DFT results

Compound & Functional & Remark & Harmonic free energy of adsorption at 10 Pa (200 °C) [eV] & Harmonic free energy of adsorption at 10 Pa (300 °C) [eV] & Harmonic free energy of adsorption at 10 Pa (400 °C) [eV] \\
\hline
AlH(CH3)Cl* on Al/Ru-terminated RuAl(110) & optB88-vdW//rev-vdW-DF2 & the same calculation in rev-vdW-DF2 missed its lab check on binding energies & -1.52 & -1.26 & -1.00 \\